DFT results

InScSe2 (R-3m), (0001) facet by r2SCAN+rVV10 => ionization potential 4.32 eV
KSeTl (P3m1) by r2SCAN => ion-clamped dielectric constant (r²SCAN) 5.61
Mg2O9Ta2V2 (P-3c1), temperature: 300 by Boltzmann equation in r2SCAN => average phonon linewidth-to-frequency ratio at 300 K from the Boltzmann transport equation with r2SCAN 1.56 %, ratio of coherence conductivity κ_c to total lattice thermal conductivity κ_L at 300 K (BTE with the r2SCAN functional) 4.51 %
Ge2SiH2SeCl2 (P21/c) by r2SCAN+rVV10 => mass per unit volume 2.92 g/cc, energy above the convex hull of competing phases 79 meV/atom, E_coh per atom 3.34 eV per atom
B4TiV2 (Immm) by r2SCAN => phonon contribution to the resistivity at T = 300 K along the best-conducting axis 9.94 uOhm cm, resistivity anisotropy ρ_max/ρ_min 1.18, phonon-limited resistivity at 77 K from the Ziman formula (r2SCAN) 0.41 uOhm cm, temperature coefficient of the phonon-limited resistivity at 300 K in r2SCAN 0.509 % per K, Drude momentum relaxation time at T = 300 K calculated with r²SCAN 40.1 fs, ħω_p (r²SCAN) 3.33 eV
MoSi3Tc4 (C2/m), (101) facet by r2SCAN => WF 4.82 eV
LiBiSnS4 (P4/nnc) by r2SCAN+rVV10 => mass per unit volume 4.56 g/cc, energy above the convex hull of competing phases 113 meV/atom, E_coh per atom 3.47 eV per atom
Co3Fe5 (Im-3m) by r2SCAN => formation energy per atom -0.18 eV per atom
As4HgZn (P41) by r2SCAN+rVV10 => net magnetic moment μ 0.00 Bohr magnetons per atom
Cs28HgP14Zn7 (R-3) by HSE06 => computed band gap 1.52 eV
As2ZnZr (P3m1) by HSE06 => formation energy per atom -0.66 eV per atom
BaLa2S2Si2 (R-3m) by r2SCAN => volume per atom 25.8 Å³ per atom
S2Sb2Se (Pnma) by TASK => computed min. direct gap minus E_g (TASK mGGA) 0.07 eV
TaNb3O6 (R-3), temperature: 300, grain: 50, mass of: Nb, mass: 181.0 by Boltzmann equation in r2SCAN, with Nb's mass set to 181 => average lattice thermal conductivity at 300 K (BTE, r2SCAN) with the atomic mass of one element changed 13.96 W/(m K), largest principal value of the r2SCAN BTE lattice thermal conductivity tensor at 300 K with the mass of one element artificially altered 14.72 W/(m K), smallest principal component of the lattice thermal conductivity tensor at 300 K from the Boltzmann transport equation with r²SCAN and a modified mass for one element 13.58 W/(m K), ratio of maximum to minimum directional lattice thermal conductivity at 300 K from the Boltzmann transport equation with r2SCAN and an altered atomic mass for one element 1.08, isotopically pure average lattice thermal conductivity at 300 K (r2SCAN, BTE, one element's mass changed) 13.97 W/(m K), mean relative phonon linewidth at 300 K (BTE, r2SCAN, one element's mass changed) 0.77 %
S2Sc2Se2Te3Y2 (P2/m), (001) facet by r2SCAN => surface energy σ 0.27 J/m2
Ag6In4LaZn2 (Ibam) by r2SCAN => mass per unit volume 8.50 g/cc, E_coh per atom 2.78 eV per atom, D(E_F) 0.39 per eV per atom
H3Pd4 (Cmmm) by PBEsol => volume per atom 9.3 Å³ per atom
AlPTe4 (P-42c), temperature: 900, bands: hse06, carriers: electrons, doping: 19 by strained cells' levels (r2SCAN, without spin-orbit coupling) => CBM deformation potential E_def 2.6 eV
C2Si2Zn (R-3m) by r2SCAN => formation energy per atom 0.08 eV per atom
As2Co2NiO8 (C2/m) by r2SCAN+U => net magnetic moment μ 0.00 Bohr magnetons per atom
Bi8Ni8O23 (Pmn21) by r2SCAN => compression modulus 121 GPa
CrIrMgS4 (Imma), temperature: 300 by Boltzmann equation in r2SCAN (remark: without scattering by spins) => directionally averaged lattice contribution to the thermal conductivity at 300 K (DFT, r2SCAN) 22.6 W/(m K), lattice thermal conductivity along the least conductive direction at 300 K (BTE, r2SCAN) 19.28 W/(m K), anisotropy factor κ_lat(max)/κ_lat(min) at T = 300 K from the BTE with the r2SCAN meta-GGA 1.48
O6TiV2 (P42/m) by r2SCAN+U => mass per unit volume 4.48 g/cc, energy above the convex hull of competing phases 14 meV/atom
ilmenite-type ZnSiO3 (R-3) by HSE06 => formation energy per atom -2.26 eV per atom; vs observed: ZnSiO3 (phase not stated): formation enthalpy -294.6 kcal/mol (298 K)
BO3Rh (R-3c) by DD-r2SCANH with spin-orbit coupling => computed band gap 3.10 eV
CdCu2O4 (I41/a) by r2SCAN => compression modulus 149 GPa
CaO6SiTe (P-31c), (11-24) facet by r2SCAN => surface energy σ 1.15 J/m2
BeDy3S7Zr (P63) by r2SCAN+rVV10 => volume per atom 20.6 Å³ per atom
MgCdSn2P4 (I-4) by r2SCAN => mass per unit volume 4.09 g/cc, energy above the convex hull of competing phases -1 meV/atom, E_coh per atom 3.15 eV per atom
LiAgPb (P63/mmc) by r2SCAN => net magnetic moment μ 0.00 Bohr magnetons per atom
α-yttrium dicarbide by r2SCAN => net magnetic moment μ 0.00 Bohr magnetons per atom
BaCdTe2 (P3m1) by r2SCAN+rVV10 => min. optical phonon freq. (Γ point) 36 cm⁻¹, highest phonon frequency 192 cm⁻¹